DFT results

Formula  Case  Method  Number of unpaired electrons outside 4f shells in charge state +3  Number of unpaired electrons outside 4f shells in charge state +2  Number of unpaired electrons outside 4f shells in charge state 0  Number of unpaired electrons outside 4f shells in charge state -1
α-quartz germanium oxide  substitutional Gd on the Ge site  r2SCAN  0.0  1  1  0.0